First-principles data

Crystal; Space group; System; Theory; ²⁷Al nuclear quadrupole coupling constant (NQCC) [MHz]; Voronoi spin population of the atom [electrons]
α-Al2O3; -; substitutional Y impurity at the Al site neighboring a substitutional Ca impurity at the Al site, charge 0, spin 1/2, about C1 symmetry, nucleus: Al with 6 O at 1.84 to 1.98 Å, 1.98 Å from the atom with the most spin; r2SCAN on HSE06 geometries; 5.68; -0.001
wurtzite AlN; P63mc; Ge on Al's site next to a vacancy of N, charge +1, spin 1/2, about Cs symmetry, nucleus: Al with 3 N at 1.86 to 1.89 Å, 3.11 Å from the atom with the most spin, mean of 2 alike; DD-PBE0 on HSE06 geometries; 13.5; 0.142